First-principles data

Task: estimate the HSE06 result for a Hf_Yb center (3-fold site) in Yb5Cu2Cd (No. 69) (site fraction 1/20) (remark: doubtful: it includes the strain energy of another functional's geometry).
Answer: energy of substitution 1.59 eV

Q: What does optPBE-vdW give for an Au_Ni center in Ni3In (No. 221) (site fraction 1/24) (remark: doubtful: it includes the strain energy of another functional's geometry)?
A: The energy of substitution is 0.03 eV.

Task: estimate the r2SCAN+rVV10 result for W substituting for Pt in L12 PtNi3 (Pm-3m) (1 in 8).
Answer: energy of substitution 0.96 eV

Task: estimate the HSE06 result for a Sb_Sn center (site 2 of 5) in Sn5Ge8Si (No. 8) (site fraction 1/15).
Answer: energy of substitution 0.45 eV

Task: estimate the HSE06+D3(BJ) result for a Hf_Ta center in 1T-tantalum disulfide (No. 164) (site fraction 1/9).
Answer: energy of substitution -1.52 eV

Q: What does OFR2 give for I substituting for Te in Ag3SiTe4 (I-42m) (1 in 16) (remark: doubtful: it includes the strain energy of another functional's geometry)?
A: The energy of substitution is -0.40 eV.

Task: estimate the LDA result for a Ga_In center (site 7 of 7) in In7P2As4Sb (No. 8) (site fraction 1/21) (remark: doubtful: it includes the strain energy of another functional's geometry).
Answer: energy of substitution -0.14 eV

Q: What does r2SCAN give for Cu substituting for Au in Pd2AuGa2 (P4/mbm) (1 in 6)?
A: The energy of substitution is 0.36 eV.

Q: What does PBEsol give for a Sn_In center (next to 3 As and 1 P) in In4Ga3P3As4 (No. 8) (site fraction 1/12) (remark: doubtful)?
A: The energy of substitution is 0.53 eV.

Q: What does r2SCAN give for a S_Te center (site 1 of 2) in Y8Bi3SbTe4 (No. 166) (site fraction 1/8)?
A: The energy of substitution is -0.67 eV.

Task: estimate the r2SCAN+D3(BJ) result for a Pb_Sn center (site 2 of 3) in VSn3S6Se2 (No. 10) (site fraction 1/6).
Answer: energy of substitution 1.04 eV

Q: What does r2SCAN give for a Mo_Co center in cubic Laves phase TiCo2 (site fraction 1/16)?
A: The energy of substitution is 0.41 eV.

Q: What does r2SCAN give for Sr substituting for In in InGaZnO4 (R3m) (1 in 4)?
A: The energy of substitution is 0.05 eV.

Q: What does LDA give for a Ga_Zn center in RbZnInAs2 (No. 12) (site fraction 1/6) (remark: doubtful: it includes the strain energy of another functional's geometry)?
A: The energy of substitution is 0.02 eV.

Q: What does PET-OMat-S (machine-learned potential) give for a Cu_Pd center (8-fold site) in MgY2Pd3Al4 (No. 115) (site fraction 1/12)?
A: The energy of substitution is 1.38 eV.

Q: What does r2SCAN give for a Sn_Sb center (site 2 of 4) in GaAl7As4Sb4 (No. 160) (site fraction 1/12)?
A: The energy of substitution is 0.95 eV.

Q: What does HSE06 give for a Sc_Mo center in a sheet of WMoS4 (site fraction 1/6) (remark: doubtful: it includes the strain energy of another functional's geometry)?
A: The energy of substitution is 0.66 eV.

Q: What does HSE06 give for C substituting for N (next to 4 In) in In2AlNP2 (P1) (1 in 4) (remark: doubtful: it includes the strain energy of another functional's geometry)?
A: The energy of substitution is 2.26 eV.

Task: estimate the HSE06+D3(BJ) result for Pb substituting for As in Sb2AsS2 (C2/m) (1 in 6) (remark: doubtful: it includes the strain energy of another functional's geometry).
Answer: energy of substitution 1.16 eV

Q: What does r2SCAN give for a Hg_Tl center (site 1 of 2) in ScTl2SbTe4 (No. 10) (site fraction 1/8)?
A: The energy of substitution is 0.85 eV.

Q: What does PBEsol give for a Cd_Al center (5-fold site) in La2Pd4InAl3 (No. 21) (site fraction 1/9)?
A: The energy of substitution is 0.97 eV.

Task: estimate the PBEsol result for a Bi_Ge center (site 2 of 2) in SnGe3O8 (No. 5) (site fraction 1/6).
Answer: energy of substitution 3.25 eV

Task: estimate the HSE06 result for a Si_Ge center (6-fold site) in titanite-type CaGe2O5 (No. 15) (site fraction 1/8) (remark: doubtful: it includes the strain energy of another functional's geometry).
Answer: energy of substitution -2.83 eV

Task: estimate the LDA result for a Sn_As center in Ga4P2AsSb (No. 17) (site fraction 1/4) (remark: doubtful: it includes the strain energy of another functional's geometry).
Answer: energy of substitution 1.54 eV

Q: What does MACE-MPA-0 (machine-learned potential) give for Ni substituting for Mn in Cu2InMnSe4 (I-42m) (1 in 4)?
A: The energy of substitution is 0.87 eV.

Task: estimate the r2SCAN result for a Rh_Pd center in Cu3Au-type Pd3Sn (site fraction 1/24) (remark: doubtful).
Answer: energy of substitution 0.59 eV

Q: What does r2SCAN give for a Zr_V center (12-fold site) in V5Se4 (No. 87) (site fraction 1/15)?
A: The energy of substitution is 0.34 eV.

Q: What does MS0 give for a Sn_Tl center (6-fold site) in Nb2Tl5S4Cl9 (No. 71) (site fraction 1/10) (remark: doubtful: it includes the strain energy of another functional's geometry)?
A: The energy of substitution is 1.98 eV.

Q: What does r2SCAN+D3(BJ)-ATM give for a Mg_Al center in Li5AlS4 (No. 11) (site fraction 1/4)?
A: The energy of substitution is 1.82 eV.

Task: estimate the PBEsol result for an Ag_Ca center (next to 5 Br and 1 Cl) in Ca2Br3Cl (No. 6) (site fraction 1/8).
Answer: energy of substitution 6.12 eV

Task: estimate the r2SCAN result for Sn substituting for In (next to 1 N) in In3AlN2As2 (Cm) (1 in 12).
Answer: energy of substitution 0.39 eV

Task: estimate the r2SCAN result for a Co_Fe center (8-fold site) in Fe5Al6 (No. 12) (site fraction 1/15) (remark: doubtful: it relaxed to a cell whose proportions differ from the given one's by over 8%).
Answer: energy of substitution -0.75 eV